DFT results

Crystal  Symmetry  System  Functional  Result
Ti₄Ru  I4/m  -  DFT-PBEsol  bulk modulus K 146 GPa
KInO₂  P6₃/mmc  +1% biaxial strain in the (11-20) plane  MACE-MPA-0 (machine-learned potential)  average volume per atom 15 Å³ per atom